At the r2SCAN+D3(BJ)-ATM level, BaCaPdO4 (P2/m) (remark: doubtful) shows a hole conductivity effective mass (directional harmonic mean) of 1.305 mₑ.